According to HSE06-D3(BJ)//r²SCAN+rVV10, the reaction SiCl3* → SiCl2* + Cl* (further dissociation; following Si2Cl6 → SiCl3* + SiCl3*; the grafted Si is bonded to one O of the surface; SiCl3 = trichlorosilyl) on clean monoclinic ZrO2(-111) (1.33 nm² slab cell) (remark: not checked against measurements; the saddle covers only part of the step) has an activation barrier of 0.74 eV and a reverse barrier of 0.99 eV.
At the HSE06-D3(BJ)//r²SCAN+rVV10 with a ωB97M-V cluster correction level, the etch step (*O)3SiF + HF(g) + NH3(g) → (*O)2SiF2 + *OH + NH3(g) (HF breaking the Si-O back bond, with NH3 as the proton's relay; once the site has reacted with 1 HF) on α-quartz SiO2(0001) (bare, siloxane-bridged surface, no silanols) (periodic slab with a lateral area of 1.44 nm²) (remark: r2SCAN+rVV10 missed its lab check on barriers) shows an activation barrier (from the adsorbed state) of 0.31 eV, a transition-state energy (relative to the separated reactants) of -0.59 eV, a reverse barrier (from the adsorbed products) of 0.14 eV and an overall barrier (largest rise from any state to a later one, desorption included) of 0.68 eV.
At the ωB97M-V//r²SCAN+rVV10 level, the reaction S-H* + AlMe3 → S-AlMe2* + CH4 (first ligand exchange) on zb-ZnS(110) at one H2S per top-layer Zn, with 1/3 of the H2S dissociated into SH and H (1.22 nm² slab cell) (remark: r2SCAN+rVV10 missed its lab check on barriers; the reference surface relaxed to a lower form) shows an activation barrier (from the adsorbed state) of 0.41 eV, a transition-state energy (relative to the separated reactants) of -0.59 eV and a reverse barrier (from the adsorbed products) of 2.19 eV.
At the RPBE//r²SCAN+rVV10 level, the reaction F* + H* → HF(g) (recombinative desorption) at facing atoms of two dimer rows (Ge-F and Ge-H) on otherwise clean germanium (001)-(2×1) surface (2.56 nm² slab cell) (remark: r2SCAN+rVV10 missed its lab check on barriers) shows an activation barrier of 1.52 eV and a reverse barrier (from the adsorbed products) of 0.88 eV.
According to HSE06-D3(BJ)//r²SCAN+rVV10, the reaction PHC(CH3)3* → PH* + H* + CH2C(CH3)2(g) (β-hydride elimination; the group's β H atom goes to a surface As atom that is three or more bonds from its site) at two bonded surface atoms (Ga-PHC(CH3)3 and As-H) on otherwise clean GaAs(110) (1.35 nm² cell) (remark: not checked against measurements; a higher saddle may lie on the way) has an activation barrier of 2.62 eV and a reverse barrier (from an intermediate) of 1.32 eV.
According to rev-vdW-DF2//r²SCAN+rVV10, the reaction O-GaCl2* + H2O → O-GaCl(OH)* + HCl (co-reactant's ligand exchange; following O-H* + GaCl3 → O-GaCl2* + HCl; the grafted Ga is bonded to one O and two OH of the surface) on β-phase Ga2O3(010) surface after hydroxylation, with areal densities of 5.8 nm⁻² for terminal OH and 5.8 nm⁻² for bridging OH (1.37 nm² slab cell) (remark: r2SCAN+rVV10 missed its lab check on barriers; the barrier may be largely the molecule's release from another site; the saddle may be that of another motion) has an activation barrier (from the adsorbed state) of 1.13 eV, a transition-state energy (relative to the separated reactants) of 0.38 eV and a reverse barrier (from the adsorbed products) of 0.56 eV.
At the RPBE//r²SCAN+rVV10 level, the reaction Si-H* + MnCp2 → Si-Mn(C5H5)* + CpH (ligand exchange on a hydrogen-ended surface) on Si(100)-(2×1) with H-Si-Si-H surface dimers (1.18 nm² slab cell) (remark: not checked against measurements; a higher saddle may lie on the way; a spin crossing wasn't calculated; its electronic state is in doubt; the path was followed in a higher electronic state; the saddle covers only a later part of the step) shows an activation barrier (from the adsorbed state) of 1.73 eV, a transition-state energy (relative to the separated reactants) of 1.36 eV and an overall barrier (largest rise from any state to a later one, desorption included) of 1.73 eV.
At the RPBE//r²SCAN+rVV10 level, the ligand transfer F* + AlCl(CH3)2 → CH3* + AlFCl(CH3), which hands CH3 to a top Al atom (originally bonded to 6 F; already with 2 CH3 in place of as many F) on 6-coordinate surface site on α-AlF3(01-12) (lateral cell area of 1.92 nm²) (remark: r2SCAN+rVV10 missed its lab check on barriers; a higher saddle may lie on the way; a lower path may exist; other bonds change too; the barrier may be largely the molecule's release from another site) shows an activation barrier (from the adsorbed state) of 1.22 eV, a transition-state energy (relative to the separated reactants) of 0.34 eV, a reverse barrier (from an intermediate) of 0.52 eV and an overall barrier (largest rise from any state to a later one, desorption included) of 1.47 eV.
At the rev-vdW-DF2//r²SCAN+rVV10 level, the etch step CH3Cl(g) → CH3 (on 3 Ti) + Cl (on 3 Ti) (CH3Cl breaking its C-Cl bond) on clean Ti(0001) surface (lateral cell area of 1.19 nm²) (remark: not checked against measurements; its electronic state is in doubt; r2SCAN+rVV10's magnetism here may be an artefact; the saddle may be that of another motion) shows an activation barrier (from the adsorbed state) of -0.02 eV, a transition-state energy (relative to the separated reactants) of -0.64 eV and a reverse barrier of 3.59 eV.
According to HSE06-D3(BJ)//r²SCAN+rVV10, the etch step (*Ge)(*Si)GeCl2 + Cl(g) → (*Ge)GeCl3 + *Si• (Cl• breaking the Ge-Si back bond, from the Ge side; once the site has reacted with 1 Cl2) on Si0.5Ge0.5(100)-2×1 capped with one Cl per dimer atom (at a site where one Ge atom starts bonded to Cl at 2.18, Cl at 2.27, Si at 2.44, Ge at 2.53 Å, 1.22 nm² cell) (remark: this method missed its lab check on barriers; includes the strain of a crowded layer; one random arrangement of the alloy; semilocal DFT tends to lower or remove radicals' barriers; the path was followed in a higher electronic state; the saddle may be that of another motion) has an activation barrier (from the adsorbed state) of 0.32 eV and a reverse barrier of 2.16 eV.
According to rev-vdW-DF2//r²SCAN+rVV10, the etch step (*N)(*O)2Si(NH2) + HF(g) → (*N)(*O)2SiF + NH3(g) (HF replacing NH2) on amorphous Si2N2O with 1.7 NH2, 3.4 OH and 3.4 NH per nm² (at the Si that starts bonded to O at 1.63, O at 1.64, N at 1.71 and N at 1.72 Å, whose 1.71 Å bond breaks, 1.18 nm² cell) (remark: r2SCAN+rVV10 missed its lab check on barriers; its edge-sharing tetrahedra may be unusually reactive; one patch of a glass that a learned potential made; one site of one small amorphous model; the surface is metastable, as it has a lower form) has an activation barrier (from the adsorbed state) of 0.56 eV, a transition-state energy (relative to the separated reactants) of -0.38 eV and a reverse barrier (from the adsorbed products) of 0.97 eV.
According to r²SCAN+rVV10, the reaction B-C + CH3OH → B-OCH3 + H-C of one molecule with one B-C bond in a-SiBCN containing 8 at.% H (Si28B24N54C8H10 cell) (3-bond average, typical sites) (remark: barely checked against measurements; the glass is a bond-switching model; this glass's gap and easiest reactions may be those of defects; probably about 0.2 eV too low, to judge by coupled cluster on molecules; many such bonds gave no path; at some sites it includes the molecule's move from another atom, where it may react more easily) has an activation barrier (from the molecule's lowest state beside the bond) of 2.70 eV.
According to ωB97M-V//r²SCAN+rVV10, the reaction Ga(CH3)3(g) → Ga(CH3)2* + CH3* (dissociative adsorption; Ga(CH3)2 goes to the N atom and CH3 to the Ga atom) at two top atoms that face each other across a trough (bare Ga and bare N) on GaN(10-10) surface without adsorbates (1.32 nm² slab cell) (remark: r2SCAN+rVV10 missed its lab check on barriers) has an activation barrier (from the adsorbed state) of 0.03 eV, a transition-state energy (relative to the separated reactants) of -1.72 eV and a reverse barrier of 0.35 eV.
According to HSE06-D3(BJ)//r²SCAN+rVV10, the reaction Ga(C2H5)3(g) → Ga(C2H5)2* + C2H5* (dissociative adsorption; Ga(C2H5)2 goes to the Sb atom and C2H5 to the Ga atom) at two bonded surface atoms (bare Ga and bare Sb) on clean GaSb(110) (1.58 nm² cell) (remark: r2SCAN+rVV10 missed its lab check on barriers) has an activation barrier (from the adsorbed state) of 0.34 eV, a transition-state energy (relative to the separated reactants) of -1.06 eV, a reverse barrier of 0.71 eV and an overall barrier (largest rise from any state to a later one) of 0.34 eV.
At the RPBE//r²SCAN+rVV10 level, the reaction Si2H6 → SiH3* + SiH3* (dissociative adsorption) on Cu(111) clean surface (0.88 nm² slab cell) (remark: r2SCAN+rVV10 missed its lab check on barriers; the saddle may be that of another motion) shows an activation barrier (from the adsorbed state) of 0.17 eV, a transition-state energy (relative to the separated reactants) of 0.47 eV, a reverse barrier of -0.04 eV and an overall barrier (largest rise from any state to a later one) of 0.51 eV.
At the r²SCAN+rVV10 level, the reaction O-H* + O-Ti(NMe2)3* → (O)2Ti(NMe2)2* + HNMe2 (later ligand exchange; following O-H* + Ti(NMe2)4 → O-Ti(NMe2)3* + HNMe2; the grafted Ti is bonded to one O and one OH of the surface) on hydroxylated hexagonal La2O3(0001), with 10.0 OH per nm² (1.20 nm² cell) (remark: this method missed its lab check on barriers) shows an activation barrier of 0.18 eV and a reverse barrier (from the adsorbed products) of 0.12 eV.